Simulation summary

## KRbSiZn [Amm2, no. 38]
GGA-PBEsol results
hole eff. mass (directional harmonic avg.): 1.127 m0
VRH shear modulus G: 8.28 GPa
VRH Young's modulus: 21.46 GPa
highest zone-center phonon frequency of the computed cell: 349.4 cm-1
Voigt-Reuss-Hill Poisson ratio ν_VRH: 0.296
speed of sound (longitudinal, polycrystalline): 3.151 km s⁻¹

## Bi2Cl2SSe [Pmc21, no. 26]
r2SCAN+D4 results
hole eff. mass (directional harmonic avg.): 1.586 m0